Simulation summary

optB88-vdW//rev-vdW-DF2 predicts that the reaction NH* → H* + N* on Al-terminated D023-ZrAl3(110) (remark: not checked against measurements) has a reaction energy for separately adsorbed reactants and products of 0.18 eV.

rev-vdW-DF2 predicts that Ni(C2H5)Cl(ads) → Ni(C2H4)Cl(ads) + H(ads) on the Ni(111) surface (remark: this method puts whole depositions too far uphill) has a reaction energy for separately adsorbed reactants and products of -0.39 eV.

r2SCAN+rVV10 predicts that the reaction O-H* + AlBr3 → O-AlBr2* + HBr (first ligand exchange) on hydroxylated monoclinic HfO2(-111), with 2.3 terminal OH and 2.3 bridging OH per nm² (1.31 nm² cell) (remark: not checked against measurements; other bonds change too) has an overall reaction energy ΔE (isolated reactants → isolated products) of -2.07 eV.

optB88-vdW//rev-vdW-DF2 predicts that CH3OH* dissociating to CH3* + OH* on Rh(211) carrying 1.7 preadsorbed (Cp) per square nanometre (1.78 nm² cell) (remark: not checked against measurements; the search may have missed a lower arrangement of the layer) has a reaction energy for separately adsorbed reactants and products of -0.87 eV.

rev-vdW-DF2 gives the surface reaction SiH4* → SiH3* + H* over Ru(10-15) in the presence of 1.8 adsorbed acac groups per nm² (1.69 nm² cell, acac: acetylacetonate) (remark: not checked against measurements; an adsorbed state may be short-lived; it may split as it lands) a reaction energy for separately adsorbed reactants and products of -0.30 eV.

r2SCAN+rVV10//rev-vdW-DF2 predicts that the reaction SiHN(CH3)2* → SiN(CH3)2* + H* on Sc/Si-terminated ScSi(010) (axes c < a < b) (remark: not checked against measurements) has a reaction energy for separately adsorbed reactants and products of -0.17 eV.

r2SCAN+rVV10//rev-vdW-DF2 gives the reaction SiN(CH3)2* + H* → HN(CH3)2* + Si* on Si/Ti-terminated Ti5Si3(0001) (remark: not checked against measurements; run without spin, with rev-vdW-DF2's change with spin added; the program warned about an electronic state) a reaction energy for separately adsorbed reactants and products of 1.33 eV.

RPBE//r2SCAN+rVV10 gives the etch step (*Si)3CH + O(g) → (*Si)3C• + OH(g) (O• taking H) on 4H-SiC(000-1), with one H on each top C atom (0.98 nm² cell) (remark: not checked against measurements; its electronic state is in doubt; on the hexagonally stacked one of this polytype's two terraces) a final-state energy before desorption, relative to the separated reactants of -0.69 eV and a desorption energy of the product molecule of 0.32 eV.

r2SCAN+rVV10//rev-vdW-DF2 gives adsorbed CH3CH(CH2)CH3 → adsorbed CH3C(CH2)CH3 + adsorbed H on η2-CuAl(001) with Al/Cu termination, lattice axes labelled so that b < c < a (remark: not checked against measurements) a reaction energy for separately adsorbed reactants and products of 0.41 eV.

rev-vdW-DF2 predicts that the reaction EtCpH* → (EtCp)* + H* on Al-terminated NiAl(100) (EtCpH: 1-ethylcyclopentadiene) (remark: not checked against measurements) has a reaction energy for separately adsorbed reactants and products of -0.22 eV.

r2SCAN+rVV10 predicts that the reaction Ga-O + NH3 → Ga-NH2 + H-O of one molecule with one Ga-O bond in amorphous Ga2O3 (mean over 3 typical bonds) (remark: this method missed its lab check on reaction energies; a learned potential made the glass; the search is unsure in glasses with a metal; at some sites the attacked bond doesn't fully break; at some sites it includes a lasting rearrangement of the glass) has an energy of reaction from the separated gas molecule and glass, negative when energetically favored of 0.97 eV.

rev-vdW-DF2//r2SCAN+rVV10 predicts that the etch step (*Si)2(*SiH)Si(OH) + HBr(g) → (*Si)2SiBr(OH) + *SiH2 (HBr breaking the Si-Si dimer bond) on OH/H-terminated Si(100)-(2×1), one OH and one H per dimer, with the OH groups all on one side of the row (1.18 nm² cell) (remark: not checked against measurements; the surface is metastable, as it has a lower form) has an energy change from the separated reactants to the product of -0.93 eV.

RPBE//r2SCAN+rVV10 predicts that the etch step (*N)SiF3 + H2O(g) → *NH + SiF3(OH)(g) (H2O breaking the last Si-N back bond; once the site has reacted with 2 HF) on a-Si3N4 with 4.3 NH2/nm² and 4.3 NH/nm² (at the Si that starts bonded to F at 1.58, F at 1.58, F at 1.58 and N at 1.67 Å, whose 1.67 Å bond breaks, 1.16 nm² cell) (remark: not checked against measurements; its edge-sharing tetrahedra may be unusually reactive; one patch of a glass that a learned potential made; one site of one small amorphous model; the surface is metastable, as it has a lower form) has an overall reaction energy (isolated reactants to isolated products) of -0.16 eV, an adsorbed product complex energy with respect to the isolated reactants of -0.46 eV and a desorption energy E_des of the volatile product of 0.30 eV.

rev-vdW-DF2 gives SiH2I2* → SiH2I* + I* on Co/Si-terminated CoSi(100) with 5.1 I/nm² preadsorbed (1.17 nm² cell) (remark: not checked against measurements; it may split as it lands; the layer rearranges into a higher form than its reference, and a lower one may exist; the search may have missed a lower arrangement of the layer) a reaction energy for separately adsorbed reactants and products of 0.76 eV.

r2SCAN+rVV10//rev-vdW-DF2 gives the reaction Ir(C2H4)2(acac)* + H* → Ir(C2H4)2* + Hacac* on Ir(211) (Hacac: acetylacetone (enol), acac: acetylacetonate) (remark: this method puts whole depositions too far uphill) a reaction energy for separately adsorbed reactants and products of -1.61 eV.

optB88-vdW//rev-vdW-DF2 predicts that the conversion of adsorbed CH2C(O)CHC(O)O and adsorbed oxygen into adsorbed CHC(O)CHC(O)O and adsorbed OH on Pt(111) (remark: not checked against measurements) has a reaction energy for separately adsorbed reactants and products of 0.39 eV.

rev-vdW-DF2 predicts that the reaction Ru(EtCp)2* → Ru(cyclo[C(CH2CH2)CHCHCHCH])(EtCp)* + H* on Al/Ru-terminated RuAl(110) (remark: this method puts whole depositions too far uphill; an adsorbate's ring lies on the surface, and has nearly left its metal) has a reaction energy for separately adsorbed reactants and products of -1.45 eV.

rev-vdW-DF2//r2SCAN+rVV10 gives the etch step *W + *OH + HCl(g) → *W-Cl + H2O(g) (HCl turning OH into H2O; once the site has reacted with 1 HCl) on W(110)–O(2×1), 0.5 ML, 3-fold hollow (1.13 nm² cell) (remark: not checked against measurements; other bonds change too) a ΔE (separated reactants → separated products, best site) of -0.45 eV.

PBE0-D3(BJ) on r2SCAN+rVV10 geometries gives the reaction Si-O + H2 → Si-H + H-O of one molecule with one Si-O bond in amorphous SiOₓ with x = 1.75 (modelled as Si40O70) (at one 1.61 Å bond picked as typical, with the attacked Si bonded to 4 O, and the leaving O to 2 Si at an angle of 123° to the bond) (remark: the same calculation in r2SCAN+rVV10 missed its lab check on reaction energies; the glass is a bond-switching model) an energy of reaction from the separated gas molecule and glass, negative when energetically favored of 1.86 eV.

optB88-vdW//rev-vdW-DF2 gives the reaction SiCl2N(C(CH3)(NCH(CH3)2))(CH(CH3)2)* → iPr-amd* + SiCl2* on Ni/Si-terminated NiSi(010) (axes b < a < c) (iPr-amd: N,N'-diisopropylacetamidinate) (remark: not checked against measurements) a reaction energy for separately adsorbed reactants and products of -0.75 eV.

RPBE//rev-vdW-DF2 gives the reaction CH3C(CH)CH2* → CH3C(CH)CH* + H* on Al/Cu-terminated θ-CuAl2(101) (remark: not checked against measurements; the surface itself rearranges) a reaction energy for separately adsorbed reactants and products of 0.31 eV.

r2SCAN+rVV10//rev-vdW-DF2 predicts that the reaction Ta(NH3)Cp(CO)3* → Ta(NH3)Cp(CO)2* + CO* on N-terminated ε-TaN(10-11) (remark: this method puts whole depositions too far uphill; a bond is so stretched that an adsorbate may be little more than its pieces; a pose with a barely broken bond is lower) has a reaction energy for separately adsorbed reactants and products of -0.99 eV.

ωB97M-V//r2SCAN+rVV10 predicts that the ligand transfer F* + SiCl2(CH3)2 → Cl* + SiFCl(CH3)2, which hands Cl to the added Ga atom (originally bonded to 6 F) on GaF3(01-12) with a single extra GaF3 formula unit (2.01 nm² cell) (remark: not checked against measurements; the product has a lower form) has an overall reaction energy, separated reactants to separated products of -0.47 eV.

r2SCAN+rVV10 predicts that the etch step *OH + *OH → *O + H2O(g) (H2O forming from OH and a neighbouring OH; once the site has reacted with 2 HCl) on bare rutile GeO2(110) (1.07 nm² cell) (remark: not checked against measurements; sensitive to the slab's thickness; the initial surface may have a lower form) has a reaction energy (products separated) of 3.43 eV and a ΔE to the adsorbed products, before desorption of 1.45 eV.

rev-vdW-DF2 gives I loss from cyclic CH(SiI3)CHCHCHCH* to cyclic CH(SiI2)CHCHCHCH* and adsorbed I on Si-terminated Mo5Si3(110) (remark: not checked against measurements) a reaction energy for separately adsorbed reactants and products of -1.87 eV.

r2SCAN on r2SCAN+rVV10 geometries predicts that the reaction Si-H + HCl → Si-Cl + H2 of one molecule with one Si-H bond in SiN:H (Si-rich, amorphous, H content 13 at.%, model Si52N56H16) (at one 1.5 Å bond picked for a low transition state and for a low product, with the attacked Si bonded to 1 H, 2 N and 1 Si, and the leaving H to 1 Si) (remark: the same calculation in r2SCAN+rVV10 missed its lab check on reaction energies; the glass is a bond-switching model) has a ΔE_rxn (vs. free molecule + empty glass, by-product removed to the gas phase, negative = favourable) of -1.09 eV.

optB88-vdW//rev-vdW-DF2 predicts that Ni(N,N,N',N'-tetramethylethylenediamine)Cl2* + AlCl3* → Ni(N,N,N',N'-tetramethylethylenediamine)Cl* + AlCl4* on Al-terminated Ni2Al3(10-11) (tmeda: tetramethylethylenediamine) (remark: this method puts whole depositions too far uphill) has a reaction energy for separately adsorbed reactants and products of 0.22 eV.

optB88-vdW//rev-vdW-DF2 predicts that the reaction Si3H8* + Cl* → SiH3SiH2SiH2* + HCl* on Si-terminated Mo3Si(110) precovered with 8.9 Cl per nm² (1.35 nm² cell) (remark: not checked against measurements; the layer rearranges into a higher form than its reference, and a lower one may exist; the surface itself rearranges; an adsorbed state may be short-lived) has a reaction energy for separately adsorbed reactants and products of 0.28 eV.

optB88-vdW//rev-vdW-DF2 predicts that the reaction Si2H6* → 2 SiH3* on Ru/Si-terminated CsCl-type RuSi(110) precovered with 6.2 CO per nm² (0.97 nm² cell) (remark: not checked against measurements; an adsorbate has partly split; an adsorbed state may be short-lived; it may split as it lands) has a reaction energy for separately adsorbed reactants and products of -1.46 eV.

RPBE//rev-vdW-DF2 gives the reaction SiH2Cl2* → SiH2Cl* + Cl* on Si-terminated IrSi(011) (axes b < a < c) precovered with 8.9 Cl per nm² (1.57 nm² cell) (remark: not checked against measurements; the layer rearranges into a higher form than its reference, and a lower one may exist) a reaction energy for separately adsorbed reactants and products of 1.56 eV.

optB88-vdW//rev-vdW-DF2 predicts that the SiH2I–I bond-breaking step SiH2I2* → SiH2I* + I* on Si-terminated t-MoSi2(112) with 4.0 N(CH3)2 nm⁻² preadsorbed (1.24 nm² cell) (remark: not checked against measurements) has a reaction energy for separately adsorbed reactants and products of -0.77 eV.

rev-vdW-DF2//r2SCAN+rVV10 gives the reaction H* + H* → H2(g) (recombinative desorption) at two top atoms that face each other across a trough (Al-H and N-H) on otherwise clean AlN(10-10) (1.23 nm² cell) (remark: not checked against measurements) an E_rxn to fully separated products of 1.26 eV, a ΔE_rxn (adsorbed products, before desorption) of 1.04 eV and a desorption energy E_des (gaseous product) of 0.21 eV.